gaseous As(O)H2, name: dihydridooxoarsenic
functional: ωB97M-V//ωB97X-D3(BJ)
remark: spin-contaminated
O 2p weight in the hole orbital created by vertical ionization: 73 %
As 4p weight in the hole orbital created by vertical ionization: 14 %
H 1s weight in the hole orbital created by vertical ionization: 7 %
As 4s weight in the hole orbital created by vertical ionization: 5 %
√⟨r²⟩ of the orbital emptied upon vertical ionization: 1.4 angstrom

W_2 on clean GaN(10-10), unreacted with the surface
functional: DFT-PBEsol
remark: the same calculation in r2SCAN+rVV10 missed its lab check; rests on an intact structure that is metastable against reacting with the surface
energy of the heaped or upright form less the flat-lying form: 2.40 eV

cubic In2O3, point defect Pd_{In}, in its lowest form at each charge
functional: DD-r2SCAN
remark: not checked against measurements
lowest principal value of the elastic dipole tensor for q = +1, EF = E_VBM (positive = expansive): -8.1 eV
middle eigenvalue of the elastic dipole tensor, charge state +1, EF at the valence band maximum (positive for lattice expansion): -8.1 eV
highest elastic dipole principal value for the defect with charge +1, Fermi level at the top of the valence band (expansion positive): -6.3 eV

WSi2 (I4/mmm), Ru migration by the vacancy mechanism, on W's site, paired with a vacancy of W
functional: PBEsol on r2SCAN geometries
remark: not checked against measurements; an upper bound; activation energies built on it missed their lab check
migration energy in the (001) plane: 6.81 eV
upper bound on the migration barrier for three-dimensional diffusion: 8.49 eV
highest saddle-point energy for solute jumps, relative to the most stable solute–vacancy pair: 5.10 eV